DFT results

Task: estimate the r2SCAN+rVV10 result for Ge1 In1 S3 in P-31m, #162.
Answer: density 4.19 g cm⁻³, ΔE vs. competing phases 6 meV atom⁻¹ and E_coh per atom 3.76 eV/atom

Task: estimate the r2SCAN+U result for Na3SrFe2(PO4)3 in C2/c.
Answer: density 3.59 g cm⁻³ and ΔE vs. competing phases 30 meV atom⁻¹

Q: What does r2SCAN+rVV10 give for As2 In1 Sn7 in P1, #1?
A: The density is 5.52 g cm⁻³, the ΔE vs. competing phases is 112 meV atom⁻¹, the E_coh per atom is 3.28 eV/atom and the N(E_F) is 0.32 per eV per atom.

Task: estimate the r2SCAN+rVV10 result for Ga2 Mg1 Te4 in Pc, #7.
Answer: density 5.01 g cm⁻³, ΔE vs. competing phases 5 meV atom⁻¹ and E_coh per atom 3.12 eV/atom

Task: estimate the r2SCAN meta-GGA result for BaCaZn2O4 in P21/c.
Answer: density 5.51 g cm⁻³, ΔE vs. competing phases 66 meV atom⁻¹ and E_coh per atom 4.58 eV/atom

Q: What does r2SCAN meta-GGA give for Ca2 Cr1 O12 Re2 in Pba2, #32?
A: The density is 4.07 g cm⁻³, the ΔE vs. competing phases is 33 meV atom⁻¹ and the E_coh per atom is 5.60 eV/atom.

Q: What does r2SCAN+rVV10 give for Ir2Te5 in P1?
A: The density is 10.02 g cm⁻³, the ΔE vs. competing phases is 28 meV atom⁻¹, the E_coh per atom is 4.24 eV/atom and the N(E_F) is 0.43 per eV per atom.

Task: estimate the r2SCAN meta-GGA result for Cs4Cu2Cd5S8 in C2.
Answer: density 4.53 g cm⁻³, ΔE vs. competing phases 14 meV atom⁻¹ and E_coh per atom 3.04 eV/atom

Q: What does r2SCAN+rVV10 give for Cd7 In3 K1 Rb2 Sb13 Tl1 in Cm, #8?
A: The density is 5.86 g cm⁻³, the ΔE vs. competing phases is 13 meV atom⁻¹ and the E_coh per atom is 2.41 eV/atom.

Task: estimate the r2SCAN meta-GGA result for W2RhPt3 in C2.
Answer: density 19.55 g cm⁻³, ΔE vs. competing phases -12 meV atom⁻¹, E_coh per atom 6.74 eV/atom and N(E_F) 0.49 per eV per atom

Q: What does r2SCAN meta-GGA give for Os1 Ru1 Si3 in Pbcn, #60?
A: The density is 8.98 g cm⁻³, the ΔE vs. competing phases is 19 meV atom⁻¹ and the E_coh per atom is 6.22 eV/atom.

Q: What does r2SCAN meta-GGA give for Br3 Cl1 Mg1 Na1 Rb1 in Pmc21, #26?
A: The density is 3.42 g cm⁻³, the ΔE vs. competing phases is 29 meV atom⁻¹ and the E_coh per atom is 3.16 eV/atom.

Task: estimate the r2SCAN meta-GGA result for Ge3Te2O12 in R-3.
Answer: density 4.63 g cm⁻³ and E_coh per atom 4.30 eV/atom

Q: What does r2SCAN meta-GGA give for N1 O1 P1 in I41/a, #88?
A: The density is 2.08 g cm⁻³, the ΔE vs. competing phases is 25 meV atom⁻¹ and the E_coh per atom is 4.93 eV/atom.

Task: estimate the r2SCAN meta-GGA result for Ca1 O6 Si1 Te1 in P21/c, #14.
Answer: density 4.34 g cm⁻³, ΔE vs. competing phases 201 meV atom⁻¹ and E_coh per atom 5.01 eV/atom

Task: estimate the r2SCAN+rVV10 result for Bi2 Cs5 P1 Sn1 in P21/c, #14.
Answer: density 5.17 g cm⁻³, ΔE vs. competing phases 19 meV atom⁻¹ and E_coh per atom 2.31 eV/atom

Q: What does r2SCAN+rVV10 give for Cl4 S1 Se1 Sn1 Zn2 in Pcca, #54?
A: The density is 3.68 g cm⁻³, the ΔE vs. competing phases is 38 meV atom⁻¹ and the E_coh per atom is 3.06 eV/atom.

Task: estimate the r2SCAN+rVV10 result for Sn(O2)2 in I41/amd.
Answer: density 3.94 g cm⁻³, ΔE vs. competing phases 878 meV atom⁻¹ and E_coh per atom 3.29 eV/atom

Q: What does r2SCAN+U give for BiCu7O12 in Im-3?
A: The density is 7.27 g cm⁻³ and the ΔE vs. competing phases is 115 meV atom⁻¹.

Task: estimate the r2SCAN meta-GGA result for C3 Ti1 W2 in P-3m1, #164.
Answer: density 12.18 g cm⁻³, ΔE vs. competing phases 244 meV atom⁻¹, E_coh per atom 7.47 eV/atom and N(E_F) 0.45 per eV per atom

Task: estimate the r2SCAN+rVV10 result for Bi1 Na1 Te2 in Fd-3m, #227.
Answer: density 6.30 g cm⁻³, ΔE vs. competing phases -60 meV atom⁻¹ and E_coh per atom 2.81 eV/atom

Q: What does r2SCAN+rVV10 give for ordered Ga0.5Al0.5Te in R3m, #160?
A: The density is 4.75 g cm⁻³, the ΔE vs. competing phases is 2 meV atom⁻¹ and the E_coh per atom is 3.38 eV/atom.

Task: estimate the r2SCAN+rVV10 result for P4 Si2 Ta1 in R3m, #160.
Answer: density 4.45 g cm⁻³, ΔE vs. competing phases 61 meV atom⁻¹, E_coh per atom 4.96 eV/atom and N(E_F) 0.20 per eV per atom

Task: estimate the r2SCAN meta-GGA result for O6 Pb1 Sn2 in Pbcn, #60.
Answer: density 8.01 g cm⁻³, ΔE vs. competing phases 16 meV atom⁻¹ and E_coh per atom 4.48 eV/atom